When an O atom (neighbours Ga at 1.89 Å (which has 4 O), Ga at 1.89 Å (4 O), Ga at 1.91 Å (5 O)) in In-Ga-O in the amorphous phase (In:Ga at. ratio 1:5) (defect-free, quenched sample 1) is calculated with HSE06 ΔSCF on r²SCAN geometries (remark: not checked against measurements; a learned potential made the glass), the O 1s BE shift vs. mean O BE of the defect-free film is 0.22 eV.
We ran scalar-relativistic LDA on an isolated pair of neutral Cr and W atoms (lowest electronic state found, head-on collision, by centre-of-mass energy) (remark: not checked against measurements; lacks spin-orbit coupling, which matters here) and found that its closest-approach distance at 1 eV is 1.474 angstrom, its closest-approach distance at 3 eV is 1.438 angstrom, its closest-approach distance at 10 eV is 1.352 angstrom, its closest-approach distance at 30 eV is 1.220 angstrom and its closest-approach distance at 100 eV is 1.026 angstrom.
We ran rev-vdW-DF2 on inward hopping of B atoms at the NiSi(111) surface with Ni/Si termination (axes b < a < c, 1.3 B atoms/nm², from its most stable site on the surface to that up to 2.15 Å deep) (remark: not checked against measurements) and found that its overall classical barrier height (ZPE excluded) is 0.94 eV, its ΔZPE‡ is -0.01 eV and its pre-exp. factor (300 °C) is 5.6e+12 s⁻¹.
We ran RPBE on r²SCAN geometries on an extra Al atom in amorphous Ru72B28 (relaxed from the largest voids, mean over sites) (remark: not checked against measurements; a learned potential made the glass) and found that its E_sol vs. bulk Al is -0.31 eV.
We ran r²SCAN+rVV10 on a (001) superlattice of rutile TiO2 and SiO2 (3 and 3 cation planes in turn, stress-free, space group Amm2, the ideal rutile cell's axes a ≤ b) (remark: not checked against measurements) and found that its a is 4.364 angstrom, its b is 4.364 angstrom, its c-axis length is 2.846 angstrom, its cell volume divided by the number of formula units is 27.09 Å^3 and its maximum angular distortion of the unit cell from 90° is 0.5 °.
When O_i in an Pt(111)/a-ZrO2/Pt(111) stack (3.7 Å inside the electrode from interface 1, 9.9×10¹³ per cm²) is calculated with r²SCAN (remark: one site in one model; not checked against measurements), the defect formation energy, E_F set by the metal electrode, μ from the total energy of the O2 molecule is 0.91 eV.
We ran harmonic transition-state theory on RPBE//rev-vdW-DF2 on cleavage of hydrogen from surface-bound CH3CH2CH2CH, with CH3CH2CH2C and H both staying adsorbed, on θ-CuAl2(001) terminated by aluminum (remark: the surface itself rearranges) and found that its log10 k_fwd (s⁻¹) at 200 °C is -0.4, its log10 k_fwd (s⁻¹) at 300 °C is 2.1, its log10 k_fwd (s⁻¹) at 400 °C is 3.8 and its lg(k_rev/s⁻¹) at 300 °C, site-normalised, unit coverages is 4.4.
When tetragonal pentatungsten trisilicide is calculated with RPBE + Boltzmann transport (remark: the same calculation in r2SCAN missed its lab check; the mean free path is too short for Boltzmann transport to be reliable), the ρ_ph along the a axis at 295 K is 52.7 μΩ·cm, the phonon-limited electrical resistivity along c at 295 K is 63.7 μΩ·cm and the orientationally averaged phonon-limited resistivity at 295 K is 55.9 μΩ·cm.
When antipolar orthorhombic (Pbca) HfO2 with Ce on 6.25% of the cation sites (stress-free, one quasi-random Hf30Ce2O64 cell) is calculated with r²SCAN (remark: not checked against measurements), the relative energy (polar Pca2_1 phase = 0) is -11.1 meV per formula unit.
When CH2C(CH)CH2 adsorbed on Al/Rh-terminated RhAl(110) is calculated with optB88-vdW//rev-vdW-DF2 (remark: the same calculation in rev-vdW-DF2 missed its lab check), the ΔE_f [CH4(g)/H2(g) reference] is 4.47 eV.
When a single gas-phase pair of neutral P and Hf atoms (lowest electronic state found, head-on collision, by centre-of-mass energy) is calculated with scalar-relativistic LDA (remark: not checked against measurements; lacks spin-orbit coupling, which matters here), the closest-approach distance at 1 eV is 1.675 angstrom, the closest-approach distance at 3 eV is 1.624 angstrom, the closest-approach distance at 10 eV is 1.491 angstrom, the closest-approach distance at 30 eV is 1.292 angstrom and the closest-approach distance at 100 eV is 1.033 angstrom.
When OH adsorbed on Mo(110) with an O precoverage of 6.2 nm⁻² (1.12 nm² cell) is calculated with rev-vdW-DF2 (remark: this method missed its lab check on clean surfaces), the ΔE_f [H2O(g)/H2(g) reference] is -1.31 eV and the ΔΔE_ads vs. clean surface (positive = weaker binding) is 0.10 eV.
We ran r²SCAN+rVV10 on an unsupported 2-cation-layer HfO2 (101) slab cleaved from the tetragonal P42/nmc phase (indexed on a 3.6 × 3.6 × 5.2 Å cell, in-plane lattice relaxed, with areas as cut, bare) (remark: this method missed its lab check; the film left that phase as it relaxed, and what it became depends on the search) and found that its deviation of the cation interplanar spacing d_1,2 from its bulk value (planes indexed from the surface, averaged over the two film surfaces) is 4.0 %.
We ran r²SCAN + T-matrix and Boltzmann transport on Ni on C's site in C (Fd-3m) (charge -1, 3 unpaired electrons, no free-carrier scattering, 1e20 defects/cm³) (remark: this method missed its lab check on dopants that give free carriers; leaves out scattering by the defect's spin or reorientation) and found that its average phonon-defect scattering rate at 4 THz is 1.3 ns⁻¹, its average phonon-defect scattering rate at 6 THz is 18 ns⁻¹, its average phonon-defect scattering rate at 8 THz is 670 ns⁻¹, its average phonon-defect scattering rate at 12 THz is 67 ns⁻¹, its average phonon-defect scattering rate at 16 THz is 100 ns⁻¹ and its average phonon-defect scattering rate at 24 THz is 100 ns⁻¹.
We ran LAK on r²SCAN geometries on a Ga atom (neighbours O at 1.84, 1.85, 1.88 and 1.89 Å; nearest metal Zn at 2.98 Å; 3.36 Å from the defect) at interstitial H (charge +1; as a hydroxyl; nearest metals Zn at 2.3 Å, In at 2.7 Å, In at 2.7 Å, In at 2.8 Å and Zn at 3.0 Å) in melt-quenched amorphous InGaZnO4 (quench rate 3 K/ps) (remark: such values missed their lab check; a learned potential made the glass) and found that its ⁷¹Ga quadrupolar coupling constant C_Q is -19.1 MHz and its η_Q is 0.49.
When a 180° domain wall on the (100) plane of Pca2_1 Hf0.5Zr0.5O2 (with the tetragonal pattern reversed and the polar layers in register, cations ordered in planes that alternate along b) is calculated with LDA on r²SCAN+rVV10 geometries (remark: not checked against measurements), the domain wall energy density is 232.1 mJ/m² and the E_b for moving the whole wall by one step via oxygen crossing the cation plane is 60.5 mJ/m².
When Ca+Ta co-substituted AlN in the zinc blende structure (cation site fractions: Ca 8.33%, Ta 4.17%) (stress-free, one quasi-random Al42Ca4Ta2N48 cell) is calculated with HSE06 on r²SCAN+rVV10 geometries (remark: this method missed its lab check), the theoretical electronic band gap (counting any defect levels) is 2.66 eV.
We ran LAK ΔSCF on r²SCAN geometries on an O atom (of a hydroxyl; neighbours Ga at 1.95 Å (which has 3 O), In at 2.14 Å (6 O); H at 1.008 Å; 1.01 Å from the defect) at interstitial H (charge -1; as a hydroxyl; nearest metals Ga at 2.4 Å, In at 2.5 Å, Ga at 2.8 Å, Ga at 2.9 Å and In at 3.0 Å) in amorphous InGaZnO_x (In/Ga/Zn molar ratio 1/2/1) (remark: a learned potential made the glass; it may ionize in a larger cell; metals trap two of the electrons, and in HSE06 such forms are almost never as stable as charge +1; includes a lasting rearrangement of the glass; without the cell's charged background, about 0.2 eV higher per unit of positive charge) and found that its O 1s BE shift vs. mean O BE of the defect-free film is 0.78 eV.
When a freestanding 0.18 nm (010) film of dinickel silicide (Pnma, no. 62) (1 atomic layer) is calculated with PBEsol on rescaled r²SCAN geometries, the electronic density of states at the Fermi energy, N(E_F) is 0.770 states/(eV atom).
When the reaction O2* → 2 O* on Al-terminated RuAl(100) precovered with 16.7 O per nm² (1.07 nm² cell) is calculated with optB88-vdW//rev-vdW-DF2 (remark: not checked against measurements; the surface itself rearranges; the layer rearranges into a lower form than its reference; it may split as it lands; the layer has a lower arrangement that the search missed), the ΔE_r (each adsorbed species calculated separately) is -8.08 eV.
We ran r²SCAN+rVV10 on non-polar orthorhombic (Pbcn) HfO2 with uncompensated vacancies on 6.25% of the O sites (stress-free, Hf32O60 cell) and found that its unit-cell volume per cation site is 35.70 Å^3.
When titanium interstitial embedded in the layer of an unsupported 1T-PtSe2 monolayer is calculated with rev-vdW-DF2, the favoured charge state q for E_F in the middle of the gap is 0.00 e.
We ran PBE0-D3(BJ)//ωB97X-D3(BJ) on the gas-phase dissociation MeCHO → CH3CO + H (parent molecule: acetaldehyde) (remark: not checked against measurements) and found that its bond dissociation energy (BDE) at 0 K is 3.65 eV.
When the reaction O-H* + RuCpEt(CO)2 → O-Ru(C5H5)(CO)2* + C2H6 (RuCpEt(CO)2 = dicarbonyl(cyclopentadienyl)(ethyl)ruthenium) on OH-terminated amorphous Ta2O5 (4.7 OH nm⁻²) (1.27 nm² cell, gas at 10 Pa) is calculated with transition-state theory on optB88-vdW//r²SCAN+rVV10 (remark: not checked against measurements; one patch of a glass that a learned potential made; the slab has a lower form), the activation energy from the local Arrhenius slope for gaseous product desorption at 250 °C is 0.21 eV and the log10 of the first-order rate constant for desorption of the gaseous product in s⁻¹ at 250 °C is 11.9.